Computed values

* In3Ga3As5P in Cm: PBE+D3(BJ) (remark: doubtful: it includes the strain energy of another functional's geometry) ΔE_mix vs. R3m InGaAs2 and R3m InGaP2 9.564 meV/atom
* In3Ga3AsP5 in Cm: r2SCAN meta-GGA (remark: doubtful: it includes the strain energy of another functional's geometry) ΔE_mix vs. R3m InGaAs2 and R3m InGaP2 10.55 meV/atom